Calculated properties

According to r2SCAN meta-GGA, Ca3Sc2NpN6 in C2/m has a hole effective mass perpendicular to the ab plane of 43 m₀. According to r2SCAN+U, RbLi6NpO6 in R-3m has a minimum Li–O interatomic distance of 1.97 Å, a minimum Np–O interatomic distance of 2.17 Å and a minimum Rb–Li interatomic distance of 3.04 Å.